DFT results

According to MACE-MPA-0 (machine-learned potential), PtCo2Si2 in P4/mbm has a formation energy of -0.48 eV per atom.

According to DFT (PBEsol), BiSbTi<sub>4</sub>O<sub>11</sub> in Cm has a formation energy of -2.59 eV per atom.